First-principles data

r2SCAN meta-GGA run on Hf2TiNi4Si4 [Immm, No. 71], neutral Ni vacancy (VNi), 33-atom host supercell finished: density of states within about 0.4 eV of the Fermi level = 0.399 states/eV per atom
HSE06 hybrid DFT run on Bi2Ge3O9 [P6_3/m, No. 176], Br at the O position (BrO) (next to 1 Ge), site fraction 1/18 finished: mean distance from the doped site to its nearest neighbour = 2.812 Å, change in volume per atom = 8.546 %
r2SCAN meta-GGA run on AgInSeO5 [C2/c], neutral O vacancy (3-fold site), 32-atom cell, from the pure elements finished: formation energy = 2.84 eV
HISS run on (110)-oriented TiNb2Mo surface [Fm-3m, No. 225], film 6.8 angstroms in thickness (remark: doubtful: it includes the strain energy of another functional's geometry) finished: surface energy = 2.47 J/m2
DFT (PBEsol) run on ScAgGa, (100) thin film, ~9 Å thick ({11-20} of the parent hexagonal lattice), outermost Ag replaced by Pd finished: work function = 4.35 eV
HSE06 hybrid DFT run on Pd2As3N [P2_1, No. 4] (remark: doubtful: it includes the strain energy of another functional's geometry) finished: energy of mixing from PdN2 and PdAs2 in the Pa-3 structure = 237.6 meV/atom
optB88-vdW run on Mg2Ir5B2As [P4/mbm, No. 127], Ga at the B position (GaB), site fraction 1/12 finished: density of states within about 0.4 eV of the Fermi level = 0.315 states/eV per atom
r2SCAN meta-GGA run on Ti3AlCN [P-3m1], neutral N vacancy, 48-atom cell, from the pure elements finished: formation energy = 3.97 eV
DFT (PBEsol) run on La3Y2Sn3 [P63/mcm], neutral Sn vacancy, 32-atom cell, from the pure elements finished: formation energy = 3.23 eV
HSE06 hybrid DFT run on PtTe [R-3m, No. 166], W at the Pt position (WPt), site fraction 1/14 (remark: doubtful: it includes the strain energy of another functional's geometry) finished: substitution energy = 2.13 eV
HISS run on Hf2PtS3Se3, isolated sheet finished: calculated widest gap near the Fermi level = 2.070 eV, calculated gap between filled and empty levels = 2.070 eV
r2SCAN meta-GGA run on (100)-oriented AuAg2Sn surface [I-4m2, No. 119], film 8.6 angstroms in thickness finished: surface energy = 0.75 J/m2